Calculated properties

CaTiPbO5 in P-1 by DFT-PBEsol (remark: doubtful: the cell and its end members may not have kept one structure) → energy of mixing from CaTi2O5 and CaPb2O5 in the P-1 structure 50.14 meV/atom